Computed values

HfTaVN (hafnium tantalum vanadium nitride) in P4/nmm, (001) facet by r²SCAN → surface energy per unit area 1.80 J/m^2
ScZrN2 (scandium zirconium nitride) in P4/mmm, (001) facet by r²SCAN → surface energy per unit area 1.56 J/m^2